First-principles data

Crystal, System, Method, Remark, Binding energy (positive if bound) relative to interstitial H 7.3 Å into the bixbyite In2O3 (Fermi level at the VBM of bixbyite In2O3) [eV], Binding energy (positive if bound) relative to interstitial H 7.3 Å into the bixbyite In2O3 (Fermi level at mid-gap of bixbyite In2O3) [eV], Binding energy (positive if bound) relative to interstitial H 7.3 Å into the bixbyite In2O3 (Fermi level at the CBM of bixbyite In2O3) [eV]
In vacancy–H complex near the amorphous Al2O3/bixbyite In2O3(001) interface, "in bixbyite In2O3, 3.7 Å from interface 1", DFT-HSE06, one site in one model; not checked against measurements, 0.95, 1.18, 2.34